Calculated properties

compound	system	functional	remark	result
gaseous ZrCpMe	name: (cyclopentadienyl)(methyl)zirconium	G0W0@ωB97X-D3(BJ)//ωB97X-D3(BJ)	not checked against measurements	vertical ionization energy from occupied level 7 (counted from the HOMO, degenerate levels as one) 13.3 eV; vertical ionization energy from occupied level 8 (counted from the HOMO, degenerate levels as one) 13.6 eV; vertical ionization energy from occupied level 9 (counted from the HOMO, degenerate levels as one) 13.9 eV; vertical ionization energy from occupied level 10 (counted from the HOMO, degenerate levels as one) 17.7 eV; vertical ionization energy from occupied level 11 (counted from the HOMO, degenerate levels as one) 18.2 eV; vertical ionization energy from occupied level 12 (counted from the HOMO, degenerate levels as one) 20.5 eV
gaseous MoO2(OEt)	name: ethoxodioxomolybdenum	G0W0@ωB97X-D3(BJ)//ωB97X-D3(BJ)	not checked against measurements	vertical ionization energy from occupied level 7 (counted from the HOMO, degenerate levels as one) 13.4 eV; vertical ionization energy from occupied level 8 (counted from the HOMO, degenerate levels as one) 14.1 eV; vertical ionization energy from occupied level 9 (counted from the HOMO, degenerate levels as one) 14.1 eV; vertical ionization energy from occupied level 10 (counted from the HOMO, degenerate levels as one) 14.2 eV; vertical ionization energy from occupied level 11 (counted from the HOMO, degenerate levels as one) 15.7 eV; vertical ionization energy from occupied level 12 (counted from the HOMO, degenerate levels as one) 16.9 eV
gaseous Ru(NH2)	name: amidoruthenium	G0W0@ωB97X-D3(BJ)//ωB97X-D3(BJ)	not checked against measurements	vertical ionization energy from occupied level 7 (counted from the HOMO, degenerate levels as one) 10.5 eV; vertical ionization energy from occupied level 8 (counted from the HOMO, degenerate levels as one) 12.2 eV; vertical ionization energy from occupied level 9 (counted from the HOMO, degenerate levels as one) 12.8 eV; vertical ionization energy from occupied level 10 (counted from the HOMO, degenerate levels as one) 15.4 eV; vertical ionization energy from occupied level 11 (counted from the HOMO, degenerate levels as one) 24.8 eV
gaseous TiCl2(NMe2)2	name: dichlorobis(dimethylamido)titanium	G0W0@ωB97X-D3(BJ)//ωB97X-D3(BJ)	not checked against measurements	vertical ionization energy from occupied level 7 (counted from the HOMO, degenerate levels as one) 12.3 eV; vertical ionization energy from occupied level 8 (counted from the HOMO, degenerate levels as one) 12.3 eV; vertical ionization energy from occupied level 9 (counted from the HOMO, degenerate levels as one) 13.7 eV; vertical ionization energy from occupied level 10 (counted from the HOMO, degenerate levels as one) 14.4 eV; vertical ionization energy from occupied level 11 (counted from the HOMO, degenerate levels as one) 15.6 eV; vertical ionization energy from occupied level 12 (counted from the HOMO, degenerate levels as one) 15.9 eV
gaseous Cu(OiPr)	name: isopropoxocopper	G0W0@ωB97X-D3(BJ)//ωB97X-D3(BJ)	not checked against measurements	vertical ionization energy from occupied level 7 (counted from the HOMO, degenerate levels as one) 12.3 eV; vertical ionization energy from occupied level 8 (counted from the HOMO, degenerate levels as one) 12.3 eV; vertical ionization energy from occupied level 9 (counted from the HOMO, degenerate levels as one) 13.0 eV; vertical ionization energy from occupied level 10 (counted from the HOMO, degenerate levels as one) 13.5 eV; vertical ionization energy from occupied level 11 (counted from the HOMO, degenerate levels as one) 14.3 eV; vertical ionization energy from occupied level 12 (counted from the HOMO, degenerate levels as one) 14.8 eV
gaseous NbOCl3	name: trichlorooxoniobium	G0W0@ωB97X-D3(BJ)//ωB97X-D3(BJ)	not checked against measurements	vertical ionization energy from occupied level 7 (counted from the HOMO, degenerate levels as one) 14.4 eV; vertical ionization energy from occupied level 8 (counted from the HOMO, degenerate levels as one) 14.5 eV; vertical ionization energy from occupied level 9 (counted from the HOMO, degenerate levels as one) 25.2 eV; vertical ionization energy from occupied level 10 (counted from the HOMO, degenerate levels as one) 28.2 eV